Relaxed structures from a DFT study of an In vacancy near the interface of Al2O3 on In-terminated InP(001)

They can include metastable forms and reference structures, such as a clean host or a free molecule. Learned potentials proposed many of the starting structures, and made any amorphous part.

A periodic cell (Al58H2In55O98P48, charge -1), relaxed in r2SCAN:
261
Lattice="11.8136 0 0 0 11.8136 0 0.3338 0.4991 31.6408" pbc="T T T"
In 6.447 5.77 0.029
In 0.463 0.166 0.108
O 7.864 10.877 0.118
In 8.954 3.093 0.195
In 11.453 6.344 0.2
In 2.7 3.328 0.304
In 6.041 0.082 0.447
In 2.918 9.133 1.032
In 8.898 9.279 0.966
P 4.481 4.805 1.54
P 7.38 1.814 1.738
P 10.229 4.712 1.744
P 7.255 7.574 1.819
P 1.417 1.76 1.891
P 1.305 7.475 1.866
P 10.589 10.853 1.927
P 4.501 10.713 2.075
In 5.838 3.323 3.165
In 3.021 6.115 3.215
In 8.905 0.361 3.322
In 11.679 3.225 3.304
In 8.79 6.178 3.307
In 2.894 0.385 3.445
In 11.815 9.171 3.364
In 5.959 9.13 3.465
P 4.507 1.8 4.745
P 1.486 4.674 4.681
P 7.349 4.68 4.736
P 4.365 7.653 4.768
P 10.315 7.681 4.797
P 10.169 1.879 4.949
P 1.452 10.62 4.89
P 7.405 10.74 4.867
In 2.985 3.244 6.173
In 5.883 6.162 6.184
In 11.874 6.176 6.187
In 11.735 0.349 6.287
In 2.959 9.121 6.303
In 8.846 9.192 6.285
In 6.005 0.52 6.525
In 8.605 3.282 6.559
P 1.579 1.695 7.687
P 4.529 4.603 7.662
P 10.445 4.696 7.678
P 1.524 7.591 7.727
P 7.452 7.578 7.683
P 4.505 10.551 7.684
P 10.302 10.665 7.937
In 6.373 2.858 8.425
In 11.849 3.123 9.101
In 3.069 6.074 9.136
In 6.03 9.114 9.11
In 3.091 0.223 9.174
P 8.97 0.178 9.195
In 8.951 6.097 9.175
In 11.895 9.063 9.229
P 4.72 1.773 10.393
P 7.423 4.487 10.429
P 10.348 1.422 10.528
P 7.725 10.626 10.521
P 1.553 4.586 10.608
P 4.597 7.557 10.609
P 1.601 10.537 10.642
P 10.455 7.537 10.671
In 6.091 0.299 11.942
In 3.161 3.12 11.944
In 8.92 3.125 11.95
In 6.09 6.003 12.018
In 3.065 8.997 12.037
In 11.94 6.052 12.136
In 9.016 9.033 12.11
In 11.918 11.937 12.144
P 4.607 10.523 13.361
P 1.599 1.736 13.483
P 7.524 1.716 13.538
P 10.434 4.523 13.543
P 4.548 4.597 13.525
P 7.544 7.512 13.561
P 1.584 7.587 13.601
P 10.413 10.494 13.646
In 3.125 12.006 14.809
In 6.059 9.113 14.9
In 5.993 3.13 15.029
In 3.073 6.056 14.998
In 8.959 0.249 15.051
In 11.916 3.118 15.098
In 9.009 6.001 15.089
In 11.844 8.968 15.121
P 1.5 10.71 16.323
P 4.671 1.429 16.416
P 4.659 7.547 16.401
P 7.318 10.712 16.44
P 1.608 4.65 16.542
P 10.464 1.601 16.627
P 7.478 4.531 16.603
P 10.526 7.38 16.707
In 3.019 9.073 17.436
In 8.855 9.067 17.52
In 3.064 2.88 17.624
In 6.363 6.388 17.932
In 8.881 2.937 18.133
In 0.377 0.376 18.158
O 1.508 7.921 18.335
In 6.052 0.313 18.431
In 0.514 6.116 18.413
O 7.325 8.068 18.586
O 1.518 1.998 18.773
O 7.777 1.375 19.127
O 4.424 3.289 19.141
H 9.633 4.006 19.268
O 2.668 10.119 19.289
O 8.617 10.213 19.332
O 4.309 0.652 19.747
O 3.334 5.962 19.656
Al 1.299 8.965 19.722
O 5.619 10.211 19.784
O 0.674 4.571 19.89
O 6.039 5.803 19.945
Al 7.133 9.266 19.891
Al 4.563 4.799 19.978
O 11.405 9.323 19.966
O 11.527 11.77 20.085
Al 1.098 2.891 20.222
Al 10.082 10.64 20.305
Al 3.961 10.816 20.308
O 11.712 6.933 20.618
Al 4.352 2.206 20.73
Al 7.931 1.402 20.939
O 11.385 2.449 21
O 6.22 2.16 21.106
Al 3.044 6.781 21.133
O 2.237 8.307 21.088
O 2.565 2.908 21.22
O 9.498 0.433 21.317
Al 0.403 5.474 21.377
O 7.128 8.213 21.365
Al 6.16 6.697 21.517
Al 10.937 8.319 21.484
O 4.716 3.999 21.572
O 9.541 9.527 21.589
O 8.499 3.043 21.683
Al 11.346 0.776 21.782
O 3.152 10.629 21.976
Al 10.225 3.237 22.125
Al 6.654 3.658 22.108
O 2.067 5.622 22.122
O 4.498 6.891 22.124
O 7.267 11.939 22.125
O 4.239 1.152 22.337
O 10.88 4.872 22.386
O 1.205 0.885 22.547
O 6.876 5.424 22.537
Al 3.024 4.051 22.587
O 9.824 7.37 22.623
Al 2.122 9.239 22.612
Al 8.434 8.555 22.666
O 0.303 9.045 22.668
Al 5.914 1.05 22.804
Al 8.912 11.51 23.001
Al 2.819 12.113 22.997
O 10.806 11.452 23.197
O 10.928 2.292 23.451
O 6.452 2.66 23.557
Al 10.196 6.001 23.638
O 1.563 3.706 23.764
O 2.838 8.088 23.781
O 8.498 9.971 23.843
O 4.101 4.733 23.866
Al 0.984 2.019 23.959
Al 3.764 6.546 23.967
O 7.556 7.697 24.009
Al 11.728 10.211 23.973
O 8.768 1.105 24.147
Al 7.173 6.005 24.235
O 1.747 10.323 24.226
O 8.872 5.183 24.437
O 2.741 1.219 24.542
O 6.095 0.42 24.577
O 11.659 6.342 24.599
Al 7.265 1.731 24.794
Al 1.125 5.083 24.874
O 5.254 6.835 24.861
Al 10.225 1.642 25.107
Al 2.352 8.961 25.249
Al 8.117 8.955 25.281
O 12.01 1.411 25.417
Al 4.971 4.567 25.4
O 6.716 4.763 25.416
O 2.558 5.941 25.384
O 10.944 9.564 25.41
O 6.303 9.566 25.571
O 9.387 7.59 25.757
Al 8.447 4.135 25.907
Al 11.307 7.76 25.876
O 10.148 3.326 25.983
Al 3.633 1.401 26.071
O 4.55 2.973 26.137
Al 5.355 8.164 26.05
Al 6.024 11.243 26.06
O 7.76 2.5 26.238
O 1.19 8.314 26.379
O 3.677 8.744 26.369
O 9.671 0.471 26.492
O 0.989 4.273 26.461
O 4.509 11.815 26.738
O 8.529 9.733 26.885
Al 10.213 10.525 26.888
Al 0.7 0.978 27.012
O 4.447 5.335 27.023
Al 2.565 5.09 27.161
O 11.044 6.546 27.213
O 6.506 7.465 27.25
O 2.337 1.454 27.317
Al 11.356 3.598 27.257
Al 9.277 6.659 27.25
O 12.016 11.175 27.251
O 8.596 5.061 27.443
O 6.88 12.093 27.408
Al 8.366 1.297 27.598
Al 2.544 8.093 27.764
Al 4.767 3.648 27.907
O 11.48 1.998 28.051
O 1.868 6.432 28.118
Al 5.505 6.342 28.286
Al 7.596 8.882 28.25
O 3.028 3.803 28.389
O 10.752 9.443 28.428
Al 5.334 12.158 28.542
O 4.839 2.073 28.628
Al 12.029 6.15 28.588
O 4.098 7.552 28.562
O 6.013 9.707 28.602
O 6.112 4.64 28.656
O 8.787 7.498 28.664
O 8.506 2.695 28.751
O 11.627 4.441 28.832
Al 0.353 10.379 28.794
Al 7.843 4.276 28.926
O 1.946 9.53 28.872
Al 3.017 1.932 28.961
O 9.169 12.147 29.045
O 3.631 11.951 29.338
Al 10.617 1.243 29.441
Al 5.12 8.579 29.58
Al 9.944 8.432 29.694
O 11.404 7.129 29.832
O 8.406 9.57 29.752
O 6.088 7.127 29.933
O 11.744 11.724 29.92
Al 2.966 10.518 29.993
Al 8.002 11.238 30.013
O 6.396 12.037 30.029
O 1.681 2.165 30.153
Al 0.523 3.516 30.203
O 8.099 4.867 30.622
O 10.859 2.514 30.74
O 4.124 9.394 30.731
H 4.187 2.933 30.964
O 1.235 4.768 31.212
O 10.323 8.507 31.442
O 2.069 10.87 31.454

A periodic cell (Al58H2In55O98P48, charge -1), relaxed in r2SCAN:
261
Lattice="11.8136 0 0 0 11.8136 0 0.3338 0.4991 31.6408" pbc="T T T"
In 6.446 5.698 0.027
In 0.482 0.106 0.103
O 7.855 10.782 0.133
In 8.969 3.03 0.172
In 11.466 6.274 0.189
In 2.735 3.282 0.274
In 6.049 0.012 0.443
In 2.924 9.067 1.018
In 8.893 9.176 0.967
P 4.518 4.719 1.576
P 7.391 1.755 1.715
P 10.265 4.61 1.727
P 1.342 7.381 1.837
P 7.311 7.407 1.846
P 1.503 1.69 1.86
P 10.607 10.754 1.877
P 4.54 10.616 2.056
In 8.922 0.276 3.244
In 5.902 3.26 3.201
In 3.038 6.039 3.229
In 11.768 3.156 3.258
In 11.833 9.071 3.32
In 2.959 0.306 3.418
In 8.824 5.981 3.366
In 5.97 8.972 3.406
P 1.518 4.598 4.704
P 10.342 7.544 4.727
P 7.485 10.542 4.73
P 10.326 1.703 4.818
P 4.523 1.771 4.776
P 4.416 7.533 4.785
P 1.524 10.525 4.775
P 7.402 4.484 4.908
In 5.917 0.165 6.21
In 11.836 6.075 6.194
In 2.934 9.022 6.238
In 11.791 0.135 6.264
In 2.977 3.183 6.255
In 5.976 6.131 6.265
In 9.031 9.136 6.264
In 8.866 2.937 6.508
P 4.358 10.567 7.636
P 1.451 1.734 7.67
P 10.344 4.64 7.732
P 4.464 4.678 7.708
P 1.459 7.576 7.708
P 7.418 7.71 7.677
P 10.231 10.718 7.802
P 7.268 1.324 8.089
In 11.799 9.217 9.044
In 2.934 0.276 9.126
In 8.832 6.164 9.125
In 6.115 9.449 9.107
In 5.864 3.175 9.209
In 3.07 6.245 9.172
In 11.82 3.174 9.253
P 7.705 11.529 9.733
P 10.248 1.627 10.474
P 7.425 4.665 10.628
P 1.521 4.782 10.607
P 10.398 7.632 10.565
P 4.623 7.778 10.557
P 1.478 10.598 10.614
P 4.317 1.796 10.659
In 6.125 0.38 11.754
In 11.805 0.363 11.995
In 9.038 3.202 12.014
In 3.02 9.135 12.005
In 2.913 3.307 12.118
In 5.973 6.194 12.051
In 11.883 6.194 12.133
In 9.187 8.866 12.341
P 4.606 10.657 13.294
P 7.465 1.815 13.48
P 1.473 1.803 13.572
P 4.483 4.728 13.557
P 10.408 4.699 13.615
P 1.547 7.719 13.589
P 10.377 10.659 13.597
P 7.462 7.594 13.651
In 3.118 0.292 14.775
In 5.975 9.264 14.905
In 8.861 0.362 15.025
In 5.955 3.206 14.995
In 3 6.177 15.024
In 11.806 9.097 15.104
In 11.838 3.225 15.151
In 8.971 6.087 15.185
P 1.477 10.81 16.307
P 4.649 1.511 16.409
P 4.62 7.652 16.4
P 7.279 10.799 16.457
P 10.389 1.675 16.632
P 7.412 4.593 16.623
P 1.573 4.732 16.573
P 10.515 7.501 16.721
In 2.972 9.162 17.429
In 8.813 9.144 17.519
In 3.039 2.947 17.621
In 6.304 6.462 17.935
In 0.323 0.448 18.136
In 8.828 3.004 18.153
O 1.497 7.979 18.346
In 6.029 0.374 18.425
In 0.503 6.176 18.451
O 7.299 8.121 18.588
O 1.497 2.041 18.761
O 7.763 1.411 19.136
O 4.415 3.314 19.141
H 9.578 4.07 19.293
O 2.654 10.171 19.302
O 8.602 10.25 19.351
O 4.302 0.68 19.746
O 3.324 5.98 19.662
Al 1.302 9.016 19.738
O 5.606 10.237 19.808
O 0.666 4.592 19.903
O 6.027 5.837 19.946
Al 7.118 9.3 19.909
Al 4.559 4.822 19.981
O 11.406 9.346 19.994
O 11.512 11.795 20.068
Al 1.089 2.914 20.224
Al 10.078 10.656 20.311
Al 3.959 10.844 20.317
O 11.701 6.942 20.621
Al 4.346 2.23 20.729
Al 7.929 1.413 20.944
O 11.381 2.462 21.006
O 6.216 2.172 21.116
Al 3.037 6.796 21.142
O 2.237 8.326 21.091
O 2.559 2.919 21.218
O 9.498 0.445 21.327
Al 0.395 5.486 21.39
O 7.122 8.229 21.375
Al 6.156 6.711 21.524
Al 10.935 8.333 21.492
O 4.712 4.012 21.572
O 9.534 9.543 21.598
O 8.496 3.05 21.697
Al 11.344 0.786 21.778
O 3.153 10.638 21.988
Al 10.222 3.245 22.136
Al 6.654 3.665 22.118
O 2.062 5.634 22.132
O 4.494 6.893 22.133
O 7.266 11.944 22.125
O 4.235 1.167 22.333
O 10.874 4.88 22.397
O 1.204 0.89 22.542
O 6.871 5.432 22.542
Al 3.019 4.058 22.584
O 9.826 7.379 22.627
Al 2.126 9.244 22.625
Al 8.432 8.56 22.67
O 0.306 9.044 22.677
Al 5.911 1.056 22.798
Al 8.914 11.506 23
Al 2.82 12.126 22.99
O 10.81 11.453 23.2
O 10.928 2.293 23.456
O 6.448 2.662 23.566
Al 10.188 6.011 23.648
O 1.563 3.704 23.76
O 2.844 8.085 23.787
O 4.102 4.723 23.87
O 8.499 9.972 23.854
Al 0.98 2.018 23.957
Al 3.772 6.54 23.975
O 7.568 7.693 24.015
Al 11.729 10.209 23.979
O 8.767 1.097 24.152
Al 7.157 6.008 24.246
O 1.745 10.315 24.24
O 8.869 5.178 24.443
O 2.741 1.209 24.541
O 6.09 0.413 24.572
O 11.664 6.339 24.597
Al 7.263 1.721 24.796
Al 1.127 5.079 24.87
O 5.274 6.834 24.851
Al 10.228 1.625 25.106
Al 8.13 8.943 25.285
Al 2.356 8.953 25.256
O 12.014 1.395 25.414
Al 4.981 4.514 25.388
O 6.718 4.743 25.414
O 2.562 5.933 25.384
O 10.948 9.548 25.411
O 6.317 9.551 25.578
O 9.401 7.571 25.757
Al 8.45 4.116 25.9
Al 11.318 7.745 25.879
O 10.152 3.305 25.984
Al 6.033 11.227 26.048
Al 3.641 1.365 26.066
O 4.564 2.929 26.13
Al 5.368 8.149 26.054
O 7.762 2.482 26.243
O 1.199 8.296 26.386
O 3.688 8.723 26.369
O 9.68 0.449 26.494
O 0.996 4.253 26.452
O 4.517 11.781 26.735
O 8.545 9.708 26.892
Al 10.224 10.501 26.889
Al 0.711 0.949 27.003
O 4.459 5.296 27.005
Al 2.578 5.06 27.148
O 11.058 6.512 27.205
Al 9.292 6.625 27.242
O 6.523 7.434 27.245
O 12.025 11.146 27.244
O 2.349 1.414 27.314
Al 11.367 3.569 27.251
O 8.602 5.032 27.441
O 6.89 12.067 27.4
Al 8.376 1.269 27.599
Al 2.561 8.06 27.757
Al 4.778 3.613 27.898
O 11.496 1.968 28.046
O 1.887 6.399 28.111
Al 5.52 6.303 28.271
Al 7.62 8.845 28.251
O 3.038 3.767 28.372
O 10.774 9.402 28.422
O 4.12 7.514 28.548
Al 5.354 12.127 28.54
O 4.853 2.039 28.622
O 6.122 4.603 28.644
Al 12.049 6.112 28.574
O 6.041 9.665 28.614
O 8.806 7.457 28.659
O 8.521 2.661 28.754
O 11.643 4.406 28.829
Al 0.377 10.338 28.78
Al 7.852 4.241 28.919
O 1.97 9.496 28.86
Al 3.033 1.893 28.954
O 9.183 12.11 29.051
O 3.655 11.914 29.339
Al 10.641 1.197 29.431
Al 5.141 8.531 29.577
Al 9.97 8.382 29.687
O 11.437 7.093 29.821
O 8.437 9.525 29.752
O 6.096 7.072 29.936
O 11.771 11.682 29.905
Al 2.991 10.477 29.984
Al 8.023 11.188 30.017
O 6.425 12.005 30.021
O 1.703 2.123 30.148
Al 0.542 3.47 30.194
O 8.104 4.818 30.619
O 10.882 2.461 30.731
O 4.144 9.349 30.722
H 4.226 2.959 30.887
O 1.257 4.717 31.209
O 10.324 8.418 31.441
O 2.087 10.813 31.443

A periodic cell (Al58H2In55O98P48, charge -1), relaxed in r2SCAN:
261
Lattice="11.8136 0 0 0 11.8136 0 0.3338 0.4991 31.6408" pbc="T T T"
In 6.469 5.693 0.014
In 0.544 0.131 0.084
O 7.88 10.798 0.135
In 9.001 3.051 0.152
In 2.801 3.319 0.229
In 11.489 6.321 0.174
In 6.07 0.026 0.441
In 2.925 9.078 1.004
In 8.925 9.194 0.957
P 4.552 4.735 1.595
P 7.414 1.782 1.691
P 10.303 4.654 1.692
P 1.649 1.698 1.833
P 7.343 7.405 1.802
P 10.678 10.756 1.831
P 1.366 7.39 1.855
P 4.537 10.628 2.035
In 0.101 3.238 3.122
In 8.998 0.304 3.154
In 5.925 3.258 3.217
In 3.083 6.064 3.246
In 8.856 6.009 3.348
In 5.941 8.929 3.321
In 0.067 9.107 3.328
In 3.057 0.339 3.479
P 7.502 10.507 4.518
P 10.439 1.819 4.601
P 1.572 4.627 4.719
P 10.375 7.582 4.733
P 4.421 7.572 4.818
P 1.557 10.566 4.817
P 4.676 1.732 4.881
P 7.439 4.511 4.881
In 11.807 0.309 6.124
In 8.9 9.142 6.134
In 3.017 3.148 6.241
In 11.871 6.115 6.214
In 6.298 0.14 6.265
In 8.963 2.906 6.346
In 6.002 6.135 6.25
In 3.014 9.123 6.322
P 9.963 11.02 7.546
P 1.47 1.738 7.678
P 10.379 4.623 7.68
P 4.388 4.76 7.701
P 7.418 7.702 7.67
P 1.335 7.783 7.723
P 4.567 10.609 7.686
P 8.287 0.834 7.859
In 2.986 0.251 9.081
In 8.925 6.199 9.072
In 2.86 6.283 9.177
In 11.57 9.388 9.177
In 11.764 3.131 9.266
In 6.027 9.205 9.276
In 5.659 3.516 9.483
P 10.226 1.552 10.497
P 7.618 10.732 10.493
P 1.469 4.715 10.623
P 4.469 7.641 10.619
P 10.317 7.684 10.631
P 1.452 10.67 10.606
P 4.439 1.689 10.661
P 7.492 4.743 10.652
In 6.092 0.2 12.023
In 9.009 3.129 12.025
In 2.917 9.107 12.019
In 11.761 0.355 12.097
In 2.936 3.242 12.1
In 11.822 6.199 12.116
In 8.784 9.173 12.074
In 5.961 6.211 12.152
P 4.446 10.584 13.418
P 7.448 1.792 13.538
P 1.474 1.801 13.594
P 4.468 4.675 13.567
P 10.365 4.676 13.596
P 1.49 7.675 13.604
P 10.33 10.572 13.585
P 7.48 7.618 13.655
In 3.024 0.264 14.876
In 5.943 9.201 14.934
In 8.902 0.314 15.026
In 5.934 3.182 15.042
In 2.977 6.146 15.019
In 11.818 3.24 15.147
In 11.731 9.066 15.09
In 8.928 6.082 15.157
P 4.621 1.486 16.434
P 4.588 7.604 16.423
P 1.398 10.759 16.351
P 7.259 10.784 16.445
P 10.383 1.675 16.634
P 7.403 4.579 16.633
P 1.55 4.724 16.583
P 10.473 7.464 16.726
In 2.944 9.132 17.426
In 8.787 9.129 17.514
In 3.025 2.948 17.633
In 6.294 6.442 17.945
In 0.3 0.447 18.148
In 8.817 2.995 18.155
In 6.025 0.353 18.43
In 0.436 6.175 18.444
O 1.479 7.951 18.358
O 7.277 8.109 18.593
O 1.49 2.03 18.769
O 7.757 1.398 19.14
O 4.414 3.302 19.148
H 9.574 4.056 19.297
O 2.655 10.146 19.303
O 8.597 10.234 19.352
O 3.347 5.974 19.662
Al 1.294 9 19.739
O 4.296 0.667 19.753
O 5.604 10.23 19.814
O 0.664 4.59 19.899
Al 7.112 9.289 19.913
Al 4.569 4.808 19.986
O 6.043 5.813 19.959
O 11.4 9.338 19.997
O 11.507 11.785 20.081
Al 1.085 2.913 20.226
Al 10.072 10.648 20.312
Al 3.954 10.83 20.315
O 11.684 6.935 20.623
Al 4.342 2.217 20.731
Al 7.925 1.405 20.947
O 11.377 2.458 21.006
O 6.213 2.163 21.122
Al 3.043 6.787 21.136
O 2.23 8.311 21.093
O 2.556 2.915 21.22
O 9.492 0.442 21.331
Al 0.396 5.483 21.386
O 7.122 8.222 21.381
Al 6.159 6.702 21.528
Al 10.93 8.33 21.495
O 4.712 4.002 21.579
O 9.531 9.541 21.604
O 8.492 3.046 21.7
Al 11.341 0.781 21.779
O 3.15 10.628 21.985
Al 10.219 3.242 22.134
Al 6.653 3.661 22.12
O 2.064 5.629 22.128
O 4.496 6.888 22.135
O 7.263 11.94 22.134
O 4.232 1.16 22.339
O 10.876 4.875 22.397
O 1.203 0.886 22.543
Al 3.022 4.054 22.582
O 6.872 5.427 22.55
O 9.823 7.378 22.633
Al 2.125 9.235 22.621
Al 8.43 8.559 22.675
O 0.305 9.04 22.678
Al 5.909 1.055 22.802
Al 8.912 11.505 23.003
Al 2.817 12.113 22.992
O 10.809 11.453 23.205
O 10.928 2.294 23.456
O 6.446 2.662 23.571
Al 10.193 6.007 23.645
O 1.568 3.701 23.761
O 2.847 8.082 23.785
O 4.104 4.72 23.87
O 8.501 9.972 23.858
Al 0.982 2.018 23.952
Al 3.778 6.539 23.971
O 7.571 7.692 24.022
Al 11.733 10.209 23.976
O 8.768 1.097 24.157
Al 7.163 6.007 24.249
O 1.749 10.316 24.236
O 8.876 5.179 24.446
O 2.745 1.201 24.543
O 6.092 0.416 24.579
O 11.669 6.338 24.594
Al 7.265 1.723 24.799
Al 1.132 5.079 24.866
O 5.279 6.832 24.851
Al 10.233 1.626 25.103
Al 8.138 8.943 25.288
Al 2.363 8.955 25.251
O 12.02 1.401 25.412
Al 4.99 4.508 25.381
O 6.726 4.742 25.417
O 2.567 5.932 25.382
O 10.956 9.549 25.41
O 6.326 9.551 25.581
O 9.409 7.574 25.757
Al 8.459 4.116 25.899
Al 11.326 7.745 25.873
O 10.158 3.306 25.986
Al 3.654 1.358 26.058
O 4.577 2.923 26.126
Al 5.376 8.149 26.05
Al 6.046 11.227 26.051
O 7.769 2.483 26.247
O 1.002 4.255 26.449
O 1.207 8.294 26.381
O 3.696 8.726 26.362
O 9.692 0.452 26.496
O 4.532 11.779 26.741
O 8.556 9.712 26.893
Al 10.236 10.504 26.884
Al 0.722 0.953 26.996
O 4.469 5.292 26.999
Al 2.588 5.059 27.139
O 11.066 6.513 27.201
Al 9.301 6.629 27.24
O 6.535 7.435 27.241
O 12.041 11.149 27.234
O 2.363 1.408 27.309
Al 11.376 3.573 27.25
O 8.613 5.036 27.439
O 6.906 12.065 27.404
Al 8.392 1.272 27.599
Al 2.572 8.058 27.747
Al 4.789 3.612 27.89
O 11.515 1.974 28.046
O 1.902 6.398 28.106
Al 7.631 8.851 28.25
Al 5.532 6.299 28.261
O 3.046 3.762 28.359
O 10.787 9.416 28.417
O 4.133 7.512 28.538
Al 5.37 12.127 28.539
O 4.868 2.039 28.618
O 6.135 4.6 28.636
Al 12.063 6.117 28.566
O 6.052 9.664 28.616
O 8.819 7.464 28.658
O 8.542 2.665 28.755
O 11.659 4.412 28.83
O 1.985 9.496 28.846
Al 0.395 10.347 28.772
Al 3.05 1.891 28.938
Al 7.865 4.241 28.91
O 9.204 12.118 29.056
O 3.673 11.915 29.339
Al 10.663 1.204 29.431
Al 5.153 8.524 29.571
Al 9.986 8.396 29.676
O 11.461 7.111 29.807
O 8.45 9.533 29.753
O 6.104 7.064 29.93
O 11.8 11.696 29.895
Al 3.01 10.47 29.967
Al 8.042 11.197 30.018
O 6.441 12.007 30.023
O 1.738 2.132 30.15
Al 0.576 3.482 30.189
O 8.126 4.826 30.605
O 10.917 2.471 30.732
O 4.155 9.341 30.717
H 4.307 3.08 30.808
O 1.296 4.725 31.205
O 10.353 8.443 31.425
O 2.095 10.803 31.418
